DFT results

| Formula | Space group | Case | Functional | Remark | Formation energy [eV] |
|---|---|---|---|---|---|
| SrLa2P2Cl2 | Cc | neutral lanthanum vacancy (site 2 of 2), 28-atom cell, from the pure elements | GGA-PBEsol | - | 4.0 |
| TaMoS3Se | P3m1 | neutral sulfur vacancy (site 2 of 3), 24-atom cell, from the pure elements | PBE+D3(BJ) | - | 3.6 |
| CoFe | C2/m | neutral cobalt vacancy (14-fold site), 24-atom cell, Co-rich | r²SCAN | doubtful: it includes the strain energy of another functional's geometry | 2.2 |
| Hf4CN2 | I4/mmm | neutral hafnium vacancy (5-fold site), 35-atom cell, from the pure elements | PET-MAD-S 1.6 (machine-learned potential) | - | 3.9 |
| Ga2NAs | R3m | neutral interstitial copper, 28-atom cell, from the pure elements | SevenNet-0 (machine-learned potential) | - | 0.3 |
| W3MoGeSi7 | Pmm2 | neutral Si vacancy (site 4 of 5), 24-atom cell, from the pure elements | GGA-PBEsol | - | 2.9 |
| SnGe2SeTe2 | Cm | neutral tellurium antisite on the germanium site (site 2 of 2), 24-atom cell, from the pure elements | GGA-PBEsol | - | 1.1 |
| potassium trichlorocadmate (KCdCl3) | Pm-3m | neutral cadmium vacancy, 40-atom cell, from the pure elements | GGA-PBEsol | doubtful | 4.4 |
| β-Ge3N4 | P63/m | neutral N vacancy (site 1 of 2), 28-atom cell, N-rich | GGA-PBEsol | doubtful | 3.0 |
| alpha-cristobalite silicon(IV) oxide | P41212 | neutral silicon vacancy, 24-atom cell, Si-rich | GGA-PBE | doubtful | 15.4 |
| tetragonal WO3 | P4/ncc | neutral O vacancy (next to 2 W), 32-atom cell, W-rich | GGA-PBEsol | doubtful: the cell, or its vacuum, may be too small for this result | 1.5 |
| Sc4AlN5 | C2/m | neutral nitrogen vacancy (next to 1 Al and 5 Sc), 30-atom cell, from the pure elements | TPSS | doubtful: it includes the strain energy of another functional's geometry | 3.4 |